Q: What does r²SCAN give for Hf4Mn3Cu in Pmmm?
A: The electronic density of states at the Fermi level N(E_F) is 1.05 per eV per atom.

Q: What does r²SCAN give for Y3Sc2 in R-3m?
A: The ΔE_f is 0.1 eV atom⁻¹.

Task: estimate the r²SCAN result for Li2Pt(OH)6 in P21/c.
Answer: density of states effective mass for electrons 4.5 m₀, CB effective density of states at 300 K 2.4e+20 cm⁻³, energy distance from the lowest conduction band to the next 0.00 eV, hole effective mass m_h* 16 m₀, hole DOS effective mass 19 m₀ and effective density of states in the valence band at 300 K 2.1e+21 cm⁻³

Task: estimate the r²SCAN result for MgPd6In in P-6m2.
Answer: R(450 nm) 56 %, R(550 nm) 60 %, R(633 nm) 62 % and R(650 nm) 63 %

Q: What does HSE06 give for La6Ge3TeSe2 in C2/m?
A: The computed E_g^SOC is 0.00 eV.

Task: estimate the GW (G₀W₀@r2SCAN) result for Ba4SrAu2O8 in I4/mmm.
Answer: computed E_g 3.2 eV

Task: estimate the r²SCAN result for SrCeNi2Ge4 in Amm2.
Answer: Sr 4d partial density of states at the Fermi level per eV per Sr atom 0.24, Ce 5d partial density of states at the Fermi level per eV per Ce atom 0.47, Ce 4f partial density of states at the Fermi level per eV per Ce atom 0.81, Ni 3d partial density of states at the Fermi level per eV per Ni atom 0.48, Ge 4s partial density of states at the Fermi level per eV per Ge atom 0.038 and Ge 4p partial density of states at the Fermi level per eV per Ge atom 0.24

Task: estimate the r2SCAN+SOC result for Li3Mg2RuO6 in C2/m.
Answer: MCA constant 0.65 MJ/m³ and E_MCA 0.44 meV per magnetic atom

Task: estimate the r²SCAN result for LaPdAl11 in C2/m.
Answer: average Bader volume per La atom 22.5 Å3, average Bader volume per Pd atom 27.3 Å3 and average Bader volume per Al atom 16.1 Å3

Task: estimate the r2SCAN+rVV10 result for ordered In0.5Ga0.25Al0.25Te in C2.
Answer: conduction-band effective mass at 3° from the normal to the (001) plane 0.13 m₀, effective mass of electrons at an angle of 3° to the crystallographic a axis 1.2 m₀ and electron effective mass m_e* along the b direction 1.7 m₀

Q: What does HSE06 give for LiBeN2H5F4 in Pna2_1?
A: The computed E_g is 7.5 eV.

Q: What does r2SCAN+rVV10 give for C4H16In2N2S7Sb2 in C2/c?
A: The modulus of rigidity is 9.1 GPa, the E-modulus is 23.0 GPa, the Poisson coefficient is 0.26, the density ρ is 2.80 g/cm3, the incompressibility K is 15.6 GPa and the universal elastic anisotropy (A_U) is 0.82.